Simulation summary

## rhombohedral MgSiPAs (R3m), +1.5% biaxial strain in the (0001) plane
DFT (PBEsol) results
strain normal to the (0001) plane: -0.879 %